Calculated properties

Compound  Space group  Case  Functional  Remark  Result
Al4NP3  P3m1  -  GFN1-xTB (tight binding)  without LO-TO splitting  ω_max(Γ) 517 1/cm
TeO₃  R3̄c  +1.6% equibiaxial strain in (101̄0)  PET-MAD-S 1.6 (machine-learned potential)  -  E(ε) − E(0) 5.331 meV atom⁻¹; average in-plane stress (tensile positive) 4.537 GPa